First-principles data

## H-covered Si(001)-2×1 with rebonded SB steps, reaction SiH2(g) + H* → SiH3* (insertion in a surface bond) at a surface Si atom that is rebonded to a step, 4.73 nm² cell
r2SCAN+rVV10 results
remark: a structure isn't fully relaxed
zero-point correction to ΔE_rxn, from the separated reactants to the product: 0.15 eV

## α-quartz SiO2(0001) with 9.7 F per nm², etch step (*O)2SiF2 + ClF3(g) → (*O)SiF3 + *OClF2 (ClF3 breaking the Si-O back bond), surface unit cell of 1.44 nm²
r2SCAN+rVV10 results
remark: other bonds change too
change in zero-point energy from the separated reactants to the product: 0.03 eV

## H-precovered Si(001)-(2×1), reaction site excepted, with one Ge atom as the nearest non-bonded top-layer neighbour of like type, reaction Cl* + H* → HCl(g) (recombinative desorption) at neighbouring atoms of two dimers in one row (Si-Cl and Si-H), surface cell area 2.36 nm²
r2SCAN+rVV10 results
zero-point vibrational contribution to the energy of reaction to the separated products: -0.08 eV